Calculated properties

formula, space group, theory, direction-averaged hole mass mh (harmonic mean) [m0], arithmetic mean of the Voigt and Reuss shear moduli [GPa], Young's modulus E in the Hill approximation [GPa]
orthorhombic Al3 As1 Sb2, "Imm2, orthorhombic", GGA-PBE, 0.178, 31.81, 79.85